* Ge3C in P63mc, +0.75% biaxial strain in the (0001) plane: DFT-PBE calculated band gap 0.00 eV